Calculated properties

We ran rev-vdW-DF2 on Ir(111) slab with adsorbed atomic Zn and found that its change in zero-point vibrational energy (ZPVE) upon adsorption is 0.02 eV, its net Bader charge of the adsorbate is 0.41 e, its Δφ on adsorption at 1.03 nm² per adsorbate is -0.56 eV and its harmonic ν_max of the adsorbate is 182 cm⁻¹.